Simulation summary

HSE06 (relaxed in HSE06) gives Cl on O's site in amorphous InGaZnO4 of low density (4.75 g/cm³) (at an O site originally bonded to Ga at 1.88 Å, Zn at 2.01 Å, In at 2.26 Å, In at 2.45 Å) (remark: a learned potential made the glass; not checked against measurements; one site in one model) an energy of reaction of ½Cl₂ with the oxygen vacancy of charge 0 to give a filled site of charge +1 (Fermi level at the bottom of the conduction band, negative if energetically favourable) of -1.96 eV and an energy of reaction of ½Cl₂ with the oxygen vacancy of charge +2 to give a filled site of charge +1 (Fermi level at the bottom of the conduction band, negative if energetically favourable) of -2.14 eV.